Sc5HfC4 (C2/m, no. 12), interstitial He atom | r²SCAN | He-induced change in net cell magnetic moment (one atom added) -2.18 μB
ZrNb5C6 (C2/m, no. 12), interstitial He atom | r²SCAN | He-induced change in net cell magnetic moment (one atom added) 0.00 μB
Cu5Ge2 (Cmcm), interstitial He | r²SCAN | He-induced change in net cell magnetic moment (one atom added) 0.00 μB
L12 HfAl3 (Pm-3m, no. 221), interstitial He atom | r²SCAN | He-induced change in net cell magnetic moment (one atom added) 0.00 μB